Computed values

Calculations on a neutral Te vacancy (5-fold site) in LuTe2 [P4/nmm] (24-atom cell, Te-rich) with GGA-PBE (remark: doubtful: it includes the strain energy of another functional's geometry) yield an energy of formation of 3.20 eV. With GGA-PBE, we obtain for a neutral oxygen-site vacancy (V_O) in rutile iridium oxide (iridium-rich, 24 atoms/cell) (remark: doubtful: it includes the strain energy of another functional's geometry) an energy of formation of 1.99 eV. Calculations on a neutral molybdenum-on-tantalum antisite defect (Mo_Ta) in TaMoSe4 [P-6m2] (24-atom supercell, elemental reference states) with PET-OMAD-S (machine-learned potential) (remark: doubtful: it includes the strain energy of another functional's geometry) yield an energy of formation of 0.33 eV. With GGA-PBE, we obtain for a neutral Si vacancy in β-Si3N4 [P63/m] (28-atom cell, Si-rich) an energy of formation of 11.30 eV.